## β-ZrNI, -0.5% biaxial strain in the (0001) plane
r2SCAN+rVV10 results
calculated E$_{g}$^dir: 2.113 eV

## Lu2TaNbO8 (P2)
DFT (PBEsol) results
m$_{h}$* (harmonic average over directions): 1.724 m0

## orthorhombic O8 Ti2 V1 W1 (Pmmm)
SevenNet-l3i5 (machine-learned potential) results
remark: doubtful: it relaxed to a cell whose proportions differ from the given one's by over 8%
G$_{Hill}$: 71.87 GPa
VRH Young's modulus: 194.6 GPa
VRH Poisson's ratio: 0.354
polycrystalline P-wave velocity: 7.451 km/s
polycrystalline transverse sound velocity: 3.543 km/s
Debye temperature from elastic constants: 532.2 K

## monoclinic La1 O4 Ta1 (P2/c)
DFT (PBE) results
m$_{h}$* (harmonic average over directions): 1.892 m0

## trigonal C3 Ta2 Zr1 (P$\bar{3}$m1)
DFT (PBE) results
density of states N(E) averaged over approximately E$_{F}$ ± 0.2 eV: 0.290 states/eV per atom

## tetragonal Mo1 Nb1 O9 W1 (P4mm)
DFT (PBEsol) results
V/N: 14.2 A^3/atom

## orthorhombic Co1 Ni2 Pd3 (Amm2)
DFT-LDA results
remark: doubtful: it includes the strain energy of another functional's geometry
E$_{f}$: 0.11 eV atom⁻¹

## α-Bi$_{2}$Se$_{3}$, at 6 GPa
GFN1-xTB (tight binding) results
min. optical phonon freq. at Γ (imag. as negative): 52.83 1/cm